DFT results

## SZO (SrZrO$_{3}$) (space group Amm2, No. 38)
PBEsol results
enthalpy of formation: -3.34 eV/atom
measured: SrZrO3 (Pnma): formation enthalpy -1767.3 kJ/mol (298 K)

## SnGeSi$_{2}$O$_{8}$ (space group Pm, No. 6)
PBE results
enthalpy of formation: -2.00 eV/atom

## CoPt$_{2}$Ni (space group Cmmm, No. 65)
r2SCAN results
remark: not the ground state; doubtful: it includes the strain energy of another functional's geometry
enthalpy of formation: -0.12 eV/atom

## Cd2SeTe (space group C2)
PBEsol results
enthalpy of formation: -0.46 eV/atom

## Ca$_{2}$ZnMoO$_{6}$ (space group I4/m, No. 87)
r2SCAN results
enthalpy of formation: -2.59 eV/atom

## scandium aluminate (ScAlO$_{3}$) (space group R32, No. 155)
LDA results
remark: doubtful: it includes the strain energy of another functional's geometry
enthalpy of formation: -3.58 eV/atom

## CoZnTe$_{2}$ (space group R-3m, No. 166)
MACE-MPA-0 (machine-learned potential) results
enthalpy of formation: -0.08 eV/atom

## Ni$_{4}$CuSn$_{5}$ (space group P4/m, No. 83)
SevenNet-0 (machine-learned potential) results
enthalpy of formation: 0.03 eV/atom

## Mg$_{2}$HgIn$_{2}$Ga (space group Pm, No. 6)
LDA results
enthalpy of formation: -0.15 eV/atom

## NaCsTe (space group P4/nmm, No. 129)
PET-OMAD-S (machine-learned potential) results
enthalpy of formation: -0.74 eV/atom

## BaAl$_{2}$ZrO$_{6}$ (space group P4/mmm, No. 123)
rSCAN results
enthalpy of formation: -3.24 eV/atom

## LiMgF$_{3}$ (space group Pm-3m, No. 221)
PBE results
enthalpy of formation: -2.74 eV/atom